crystal  system  method  remark  total reaction energy per atom removed [eV]
AlF<sub>3</sub> (amorphous)  reaction Al* + 3 F* + 3 Zn(C2H5)2(g) → Al vacancy + Al(C2H5)3(g) + 3 ZnF(C2H5)(g) at a top Al atom (originally bonded to 5 F), periodic surface cell, 1.39 nm² in area  r²SCAN+rVV10  this method missed its lab check on which materials etch; one site of one small amorphous model  6.70